First-principles data

Task: estimate the r2SCAN result for the (100) surface of tetragonal YNiZnSi2 (I-4m2) (7.8 Å slab).
Answer: mean NN distance 2.467 angstrom, distance between the top and bottom atomic planes of the slab 6.514 angstrom and smallest interatomic separation 2.308 angstrom

Q: What does r2SCAN give for the (001) surface of Hf2Ni3Cu4 (C2/m) (6.0 Å film)?
A: The mean NN distance is 2.502 angstrom, the distance between the top and bottom atomic planes of the slab is 4.126 angstrom and the smallest interatomic separation is 2.360 angstrom.

Q: What does PBEsol give for the (001) surface of rhombohedral Pd2Ni2Zn3 (R-3m) (12.0 Å slab)?
A: The mean NN distance is 2.432 angstrom, the distance between the top and bottom atomic planes of the slab is 10.50 angstrom and the smallest interatomic separation is 2.320 angstrom.

Task: estimate the PBEsol result for a film with its surfaces parallel to the (10-10) planes of Fe3Ga (around 13 angstroms thick, outermost iron swapped out for titanium) (remark: doubtful).
Answer: mean NN distance 2.436 angstrom, vertical height h between the lowest and highest atoms 11.75 angstrom and distance from a substituted site to the nearest host atom in the film 2.401 angstrom

Task: estimate the r2SCAN result for the (100) surface of Ag2S (P212121) (8.8 Å film).
Answer: mean NN distance 2.426 angstrom, distance between the top and bottom atomic planes of the slab 8.246 angstrom and smallest interatomic separation 2.380 angstrom

Q: What does PBEsol give for the (101) surface of tetragonal Fe2Co4CGe2 (I4/mmm) (12.4 Å slab) (remark: doubtful)?
A: The mean NN distance is 1.982 angstrom, the distance between the top and bottom atomic planes of the slab is 10.65 angstrom and the smallest interatomic separation is 1.829 angstrom.

Q: What does r2SCAN give for the (010) surface of orthorhombic silver(II) fluoride (Pbcn) (15.9 Å slab)?
A: The mean NN distance is 2.081 angstrom, the distance between the top and bottom atomic planes of the slab is 14.23 angstrom and the smallest interatomic separation is 2.026 angstrom.

Q: What does r2SCAN give for the (100) surface of orthorhombic Ti3B4 (Immm) (6.0 Å slab)?
A: The mean NN distance is 1.976 angstrom, the distance between the top and bottom atomic planes of the slab is 4.702 angstrom and the smallest interatomic separation is 1.707 angstrom.

Q: What does HSE06 give for the (010) surface of triclinic Mg2Pb2Se3Te (P1) (4.2 Å slab)?
A: The mean NN distance is 2.631 angstrom, the distance between the top and bottom atomic planes of the slab is 3.264 angstrom and the smallest interatomic separation is 2.498 angstrom.

Task: estimate the PBEsol result for the (110) surface of orthorhombic TiWB2 (Amm2) (4.4 Å slab).
Answer: mean NN distance 2.014 angstrom, distance between the top and bottom atomic planes of the slab 3.177 angstrom and smallest interatomic separation 1.767 angstrom

Q: What does r2SCAN give for the (001) surface of orthorhombic Zr6Zn5In (Immm) (13.1 Å slab)?
A: The mean NN distance is 2.877 angstrom, the distance between the top and bottom atomic planes of the slab is 11.46 angstrom and the smallest interatomic separation is 2.826 angstrom.

Task: estimate the r2SCAN result for the (001) surface of cubic NbSeI (F-43m) (10.7 Å slab).
Answer: mean NN distance 2.667 angstrom, distance between the top and bottom atomic planes of the slab 8.609 angstrom and smallest interatomic separation 2.454 angstrom

Q: What does r2SCAN give for the (100) surface of tetragonal Sr2Ca2SbBiO (I4mm) (7.1 Å slab)?
A: The mean NN distance is 2.737 angstrom, the distance between the top and bottom atomic planes of the slab is 4.933 angstrom and the smallest interatomic separation is 2.309 angstrom.

Q: What does HSE06 give for the (11-20) surface of hexagonal KLuO2 (P63/mmc) (6.7 Å slab)?
A: The mean NN distance is 2.227 angstrom, the distance between the top and bottom atomic planes of the slab is 6.602 angstrom and the smallest interatomic separation is 2.062 angstrom.

Task: estimate the r2SCAN result for the (010) surface of orthorhombic Au8Ag3Al2 (Cmmm) (22.4 Å slab).
Answer: mean NN distance 2.631 angstrom, distance between the top and bottom atomic planes of the slab 22.01 angstrom and smallest interatomic separation 2.502 angstrom

Task: estimate the r2SCAN result for the (100) surface of tetragonal Mg6RhAg (I4/mmm) (11.4 Å slab).
Answer: mean NN distance 2.784 angstrom, distance between the top and bottom atomic planes of the slab 9.450 angstrom and smallest interatomic separation 2.596 angstrom

Q: What does r2SCAN give for the (11-20) surface of trigonal HgGeS (P3m1) (5.3 Å slab)?
A: The mean NN distance is 2.512 angstrom, the distance between the top and bottom atomic planes of the slab is 3.614 angstrom and the smallest interatomic separation is 2.218 angstrom.

Task: estimate the r2SCAN result for the (100) surface of tetragonal Cd2SnGeAs4 (I-42m) (5.9 Å slab).
Answer: mean NN distance 2.544 angstrom, distance between the top and bottom atomic planes of the slab 5.859 angstrom and smallest interatomic separation 2.452 angstrom

Task: estimate the r2SCAN result for the (110) surface of Ta5Rh4Pt (P4/mmm) (6.0 Å film).
Answer: mean NN distance 2.682 angstrom, distance between the top and bottom atomic planes of the slab 3.999 angstrom and smallest interatomic separation 2.608 angstrom

Q: What does r2SCAN give for the (111) surface of L12 Ni3Ge (8.1 Å slab)?
A: The mean NN distance is 2.468 angstrom, the distance between the top and bottom atomic planes of the slab is 6.252 angstrom and the smallest interatomic separation is 2.462 angstrom.

Q: What does HSE06 give for the (010) surface of Li3NbO4 (Pmn21) (11.2 Å film)?
A: The mean NN distance is 1.872 angstrom, the distance between the top and bottom atomic planes of the slab is 9.127 angstrom and the smallest interatomic separation is 1.826 angstrom.

Task: estimate the PBEsol result for the (11-20) surface of rhombohedral Cd3ZnS3Te (R3m) (8.3 Å slab).
Answer: mean NN distance 2.410 angstrom, distance between the top and bottom atomic planes of the slab 8.344 angstrom and smallest interatomic separation 2.250 angstrom

Task: estimate the r2SCAN result for the (10-10) surface of hexagonal Sc3CoIn (P63/mmc) (17.7 Å slab).
Answer: mean NN distance 2.578 angstrom, distance between the top and bottom atomic planes of the slab 16.12 angstrom and smallest interatomic separation 2.337 angstrom

Task: estimate the PBEsol result for the (11-20) surface of hexagonal Nb4CuGaC2 (P-6m2) (6.2 Å slab).
Answer: mean NN distance 2.188 angstrom, distance between the top and bottom atomic planes of the slab 4.585 angstrom and smallest interatomic separation 2.018 angstrom

Q: What does PBEsol give for the (110) surface of MnFe3CoNi (P4mm) (6.9 Å film) (remark: doubtful)?
A: The mean NN distance is 2.401 angstrom, the distance between the top and bottom atomic planes of the slab is 5.415 angstrom and the smallest interatomic separation is 2.334 angstrom.

Q: What does r2SCAN give for the (110) surface of tetragonal PtNi2CuAl2 (P4mm) (8.2 Å slab)?
A: The mean NN distance is 2.435 angstrom, the distance between the top and bottom atomic planes of the slab is 6.448 angstrom and the smallest interatomic separation is 2.341 angstrom.

Q: What does PBEsol give for the (001) surface of monoclinic LaZnGa3 (P21/m) (5.7 Å slab)?
A: The mean NN distance is 2.559 angstrom, the distance between the top and bottom atomic planes of the slab is 3.832 angstrom and the smallest interatomic separation is 2.399 angstrom.

Task: estimate the PBEsol result for a film with its surfaces parallel to the (111) planes of Y6Al2C (≈11-Å-thick layer with the outermost Al substituted by Sn, indices in the ordered crystal's lattice basis).
Answer: mean NN distance 2.590 angstrom, vertical height h between the lowest and highest atoms 8.384 angstrom and distance from a substituted site to the nearest host atom in the film 3.338 angstrom

Task: estimate the r2SCAN result for the (110) surface of ZrAuIn (F-43m) (11.3 Å film).
Answer: mean NN distance 2.765 angstrom, distance between the top and bottom atomic planes of the slab 9.123 angstrom and smallest interatomic separation 2.737 angstrom

Q: What does PBEsol give for a (010) film of Sc3Ta2NbC6 (about 14 Å thick ({11-20} on the underlying hexagonal axes), with Y for the outermost Sc)?
A: The mean NN distance is 2.179 angstrom, the vertical height h between the lowest and highest atoms is 13.16 angstrom and the distance from a substituted site to the nearest host atom in the film is 2.431 angstrom.

Task: estimate the r2SCAN result for the (111) surface of cubic IrRh3 (Pm-3m) (4.4 Å slab).
Answer: mean NN distance 2.595 angstrom, distance between the top and bottom atomic planes of the slab 2.155 angstrom and smallest interatomic separation 2.595 angstrom

Task: estimate the PBEsol result for the (010) surface of orthorhombic La3Mn2N5 (Immm) (3.7 Å slab) (remark: not the ground state).
Answer: mean NN distance 2.011 angstrom, distance between the top and bottom atomic planes of the slab 3.110 angstrom and smallest interatomic separation 1.791 angstrom